At the SevenNet-l3i5 (machine-learned potential) level, tetragonal Ni$_2$CuAl [I$\bar{4}$m2] shows an elastic constant C$_{44}$ of 82.66 GPa and a polycrystalline Poisson's ratio ν (Hill average) of 0.370. According to MACE-MPA-0 (machine-learned potential), hexagonal ZrCrAlC [P$\bar{6}$m2] has an elastic constant C$_{44}$ of 118.8 GPa, a polycrystalline Poisson's ratio ν (Hill average) of 0.265, a v$_L$ (polycrystal) of 7.030 km s⁻¹, a v$_t$ (polycrystal) of 3.975 km s⁻¹ and a θ$_D$ from elastic constants of 548.0 K. At the PET-OMAD-S (machine-learned potential) level, HfRu2Si2 [I4/mmm] shows an elastic constant C$_{44}$ of 65.08 GPa, a polycrystalline Poisson's ratio ν (Hill average) of 0.333, a v$_L$ (polycrystal) of 5.511 km s⁻¹, a v$_t$ (polycrystal) of 2.755 km s⁻¹ and a θ$_D$ from elastic constants of 372.1 K. According to DFT (PBEsol), tetragonal Ga$_2$S$_2$Se [I4$_1$md] has an elastic constant C$_{44}$ of 20.77 GPa, a polycrystalline Poisson's ratio ν (Hill average) of 0.229, a v$_L$ (polycrystal) of 3.738 km s⁻¹, a v$_t$ (polycrystal) of 2.217 km s⁻¹ and a θ$_D$ from elastic constants of 251.0 K. At the MACE-MPA-0 (machine-learned potential) level, hexagonal Mn$_3$CdGe$_2$ [P6/mmm] (remark: doubtful: it relaxed to a cell whose proportions differ from the given one's by over 8%) shows an elastic constant C$_{44}$ of 54.45 GPa, a polycrystalline Poisson's ratio ν (Hill average) of 0.232, a v$_L$ (polycrystal) of 4.732 km s⁻¹, a v$_t$ (polycrystal) of 2.795 km s⁻¹ and a θ$_D$ from elastic constants of 359.5 K. At the DFT (PBEsol) level, rhombohedral KNa$_2$YCl$_6$ [R$\bar{3}$] shows an elastic constant C$_{44}$ of 10.32 GPa, a maximum zone-centre vibrational frequency of the computational cell of 266.0 cm-1, a K$_3$YCl$_6$–Na$_3$YCl$_6$ mixing energy (R$\bar{3}$ endmembers as reference) of 6.112 meV/atom, a polycrystalline Poisson's ratio ν (Hill average) of 0.314, a v$_L$ (polycrystal) of 3.706 km s⁻¹ and a v$_t$ (polycrystal) of 1.928 km s⁻¹. At the PET-MAD-S 1.6 (machine-learned potential) level, SrSnS2F [P4/nmm] shows an elastic constant C$_{44}$ of 25.46 GPa, a polycrystalline Poisson's ratio ν (Hill average) of 0.308, a v$_L$ (polycrystal) of 4.534 km s⁻¹, a v$_t$ (polycrystal) of 2.387 km s⁻¹ and a θ$_D$ from elastic constants of 285.6 K. At the SevenNet-l3i5 (machine-learned potential) level, rhombohedral KRhSe$_2$ [R3m] shows an elastic constant C$_{44}$ of 19.94 GPa and a polycrystalline Poisson's ratio ν (Hill average) of 0.310.